{"compound": "single NH3 molecule on suspended single-layer h-BN containing a one-ring, six-atom vacancy with 6 singly H-terminated edge atoms", "system": "at the transition state for passing through", "method": "HSE06-D3(BJ) on r2SCAN+rVV10 geometries", "remark": "the gas bonds to the opening on its way, and may stay there; the molecule can also react with the sheet", "calculated Γ-point band gap (72-atom sheet supercell) [eV]": 5.52}